DFT results

According to ωB97M-V/SMD//B3LYP-D4 with 12 explicit outer waters, the aqueous equilibrium C10H14N2O8²⁻ ⇌ C10H13N2O8³⁻ + H⁺ (ligand, in any protonation state: ethylenediaminetetraacetate) (remark: the method's mean absolute error on like measurements is 1.1 log units) has a pKa at 25 °C of 10.1 and a standard Gibbs energy of reaction at 25 °C of 57.5 kJ/mol.

According to DLPNO-CCSD(T)/CBS//B3LYP-D4 plus ωB97M-V/SMD solvation with no outer waters and a literature proton hydration energy, the reaction [RuO2(OH)(H2O)2]⁺(aq) ⇌ [RuO(OH)4](aq) + H⁺(aq) (remark: the same calculation in ωB97M-V/SMD missed its lab check; the method's mean absolute error on like measurements is 4.4 log units; a closed shell was kept, though an open one is lower) has a pKa at 25 °C of -2.6.

According to r2SCAN-D4/SMD//B3LYP-D4 with no outer waters and a literature proton hydration energy, the acid ionization [Pt(OH)4(H2O)2](aq) ⇌ H⁺(aq) + [Pt(OH)5(H2O)]⁻(aq) (remark: the same calculation in ωB97M-V/SMD missed its lab check; the method's mean absolute error on like measurements is 4.0 log units) has a pKa at 25 °C of 5.1.

According to PBE0-D3(BJ)/SMD//B3LYP-D4 with 12 explicit outer waters, the aqueous equilibrium [ZnF2(H2O)4] ⇌ [ZnF2(OH)(H2O)]⁻ + 2 H2O + H⁺ (remark: the same calculation in ωB97M-V/SMD missed its lab check; the method's mean absolute error on like measurements is 2.2 log units) has a pKa at 25 °C of 6.7.

At the PBE0-D3(BJ)/SMD//B3LYP-D4 with no outer waters and a literature proton hydration energy level, Si(C2H4NO2)(OH)3(aq) + H2O = Si(C2H4NO2)(OH)4⁻ + H⁺ (ligand, in any protonation state: glycinate) (remark: the same calculation in ωB97M-V/SMD missed its lab check; the method's mean absolute error on like measurements is 4.1 log units) shows a pKa at 25 °C of 10.7.

At the PBE0-D3(BJ)/SMD//B3LYP-D4 with 12 explicit outer waters level, the acid ionization [PO(OH)3](aq) ⇌ H⁺(aq) + [PO2(OH)2]⁻(aq) (remark: the same calculation in ωB97M-V/SMD missed its lab check; the method's mean absolute error on like measurements is 2.2 log units) shows a pKa at 25 °C of 0.3.

According to PBE0-D3(BJ)/SMD//B3LYP-D4 with 12 explicit outer waters, the aqueous equilibrium [ZrCl3(OH)(H2O)2] ⇌ [ZrCl3(OH)2(H2O)]⁻ + H⁺ (remark: the same calculation in ωB97M-V/SMD missed its lab check; the method's mean absolute error on like measurements is 2.2 log units) has a pKa at 25 °C of 2.8.

At the LC-ωPBE-D3(BJ)/SMD//B3LYP-D4 with no outer waters and a literature proton hydration energy level, the deprotonation of [Fe(H3SiO4)(H2O)5]²⁺ in water to give [Fe(H3SiO4)(OH)(H2O)4]⁺ and H⁺ (ligand, in any protonation state: silicate) (remark: the same calculation in ωB97M-V/SMD missed its lab check; the method's mean absolute error on like measurements is 4.1 log units) shows a pKa at 25 °C of 0.4.

At the ωB97M-V/C-PCM//B3LYP-D4 with no outer waters and a literature proton hydration energy level, the ionic dissociation of NH2OH in liquid H2O yielding NH2O⁻ + H⁺ (ligand, in any protonation state: hydroxylamine) (remark: the same calculation in ωB97M-V/SMD missed its lab check) shows a pKa at 25 °C of 28.7.

At the ωB97M-V/C-PCM//B3LYP-D4 with no outer waters and a literature proton hydration energy level, the reaction [P(OH)4]⁺(aq) ⇌ [PO(OH)3](aq) + H⁺(aq) (remark: the same calculation in ωB97M-V/SMD missed its lab check) shows a pKa at 25 °C of -13.7.

At the ωB97M-V/SMD//B3LYP-D4 with no outer waters and a literature proton hydration energy level, the aqueous equilibrium [Mn(OH)(H2O)5]²⁺ ⇌ [Mn(OH)2(H2O)4]⁺ + H⁺ (remark: this method missed its lab check; the method's mean absolute error on like measurements is 4.1 log units) shows a pKa at 25 °C of -2.1 and a standard Gibbs energy of reaction at 25 °C of -12.0 kJ/mol.

According to ωB97M-V/SMD//B3LYP-D4 with 12 explicit outer waters, the aqueous equilibrium [CeF5(H2O)]²⁻ ⇌ [CeF5(OH)]³⁻ + H⁺ (remark: this method missed its lab check; the method's mean absolute error on like measurements is 1.6 log units) has a pKa at 25 °C of 10.1 and a standard Gibbs energy of reaction at 25 °C of 57.5 kJ/mol.

According to LC-ωPBE-D3(BJ)/SMD//B3LYP-D4 with no outer waters and a literature proton hydration energy, the deprotonation of [AlF(H2O)5]²⁺ in water to give [AlF(OH)(H2O)4]⁺ and H⁺ (remark: the same calculation in ωB97M-V/SMD missed its lab check; the method's mean absolute error on like measurements is 4.1 log units) has a pKa at 25 °C of 1.6.

At the ωB97M-V/C-PCM//B3LYP-D4 with no outer waters and a literature proton hydration energy level, the reaction [Ga(C6H4O2)(H2O)4]⁺(aq) ⇌ [Ga(C6H4O2)(OH)(H2O)3](aq) + H⁺(aq) (ligand, in any protonation state: catecholate) (remark: the same calculation in ωB97M-V/SMD missed its lab check) shows a pKa at 25 °C of -2.8.

At the PBE0-D3(BJ)/SMD//B3LYP-D4 with no outer waters and a literature proton hydration energy level, the formation of [InF3(OH)(H2O)2]⁻ from aqueous [InF3(H2O)4] with release of H2O and H⁺ (remark: the same calculation in ωB97M-V/SMD missed its lab check; the method's mean absolute error on like measurements is 4.1 log units) shows a pKa at 25 °C of 4.6.

According to PBE0-D3(BJ)/SMD//B3LYP-D4 with no outer waters and a literature proton hydration energy, the ionic dissociation of C5H9NO4 in liquid H2O yielding C5H8NO4⁻ + H⁺ (ligand, in any protonation state: L-glutamate) (remark: the same calculation in ωB97M-V/SMD missed its lab check; the method's mean absolute error on like measurements is 3.8 log units) has a pKa at 25 °C of 5.9.